DFT results

W(Ta) in tetragonal intermetallic Ta2Co [I4/mcm] (1/16 substitution) was studied in r2SCAN, where its substitution energy equals 0.38 eV.
Sc(Cu) in 2H-cuprous aluminate [P63/mmc] (1/8 substitution) was studied in LDA (remark: doubtful: it includes the strain energy of another functional's geometry), where its substitution energy equals -1.12 eV.
Within HSE06, Co(Ni) in rhombohedral Ni6Ca2GeC [R-3m] (1/24 substitution) is found to have a substitution energy of 0.96 eV.
In(Pb) in cubic PbRa2TeO6 [Fm-3m] (1/4 substitution) was studied in mBEEF (remark: doubtful), where its substitution energy equals 0.38 eV.
Nb(Ta) in orthorhombic TaSi3C4 [Amm2] (1/4 substitution) was studied in MS-B86bl (remark: doubtful: it includes the strain energy of another functional's geometry), where its substitution energy equals 0.05 eV.
K substituting for Rb in Cs2RbAlCl6 [Fm-3m] (1 in 4) was studied in SevenNet-0 (machine-learned potential), where its substitution energy equals -0.10 eV.
Within r2SCAN, Ba substituting for Sr in SrPdZnGa [R3m] (1 in 8) is found to have a substitution energy of 0.12 eV.
Within r2SCAN, Sc substituting for V in 1T-VS2 [P-3m1] (1 in 9) (remark: doubtful: it includes the strain energy of another functional's geometry) is found to have a substitution energy of -1.36 eV.